Calculated properties

Crystal; System; Functional; Remark; Result
anatase TiO2(001) hydroxylated to 4.7 terminal OH groups/nm²; "Cl atom (bonded to Si, and to Ti of the surface; one of 2 alike) of intact adsorbed SiHCl3, adsorbed at a surface density of 0.78 × 10¹⁴ per cm²"; r2SCAN on r2SCAN+rVV10 geometries; the real surface's full reconstruction is left out; "Bader charge of Cl (ground state) -0.70 e; Bader charge of Cl (with the core hole, counting its charge) 0.01 e; adsorbate's gain of Bader electrons with the core hole (which overstates the charge transfer) 0.21"
reaction of NH2OH, via its O atom, with the Ga2O3 cluster model Ga(OH)2(H2O)-OGa(OH)2(H2O) that breaks the Ga–O bond in aqueous solution; explicit solvation by 3 further H2O, 1 mol dm⁻³ etchant, mechanism in which the metal first coordinates the new ligand; B3LYP-D4/C-PCM; "this method missed its lab check; the metal has fewer neighbors than in many solids, so may react far more easily than its film; the metal may hold too few waters; ωB97M-V's barriers on metals are below measured ones; forms with a further bridge, which can be much lower, were left out"; Gibbs energy rise at 25 °C (between the two points that set ωB97M-V's barrier) 29.4 kJ/mol
a-InGaZnO (In:Ga:Zn = 1:3:6); "Zn atom (with a share of the trapped electrons; neighbours O at 1.99, 2.13 and 2.15 Å; H at 2.20 Å; nearest metal Zn at 2.53 Å; 1.63 Å from the defect) at an O vacancy holding one H (charge -1; as H on metal; the missing O was bonded to 1 In, 1 Ga and 2 Zn; nearest metals Zn at 1.6 Å, Zn at 1.8 Å, Ga at 2.2 Å, In at 2.3 Å and Zn at 2.6 Å)"; HSE06 ΔSCF on r2SCAN geometries; "not checked against measurements; a learned potential made the glass; it may ionize in a larger cell; metals trap two of the electrons, and in HSE06 such forms are almost never as stable as charge +1; without the cell's charged background, about 0.2 eV higher per unit of positive charge"; core-level Zn 2p binding-energy shift (relative to its element's mean in the defect-free film) -0.33 eV
reaction Hf(MeCp)2(NH)* → Hf(MeCp)2* + NH* on Hf/N-terminated HfN(100); -; rev-vdW-DF2; "this method puts whole depositions too far uphill; an adsorbate's ring lies on the surface, and has nearly left its metal"; reaction energy (each species adsorbed separately) 1.71 eV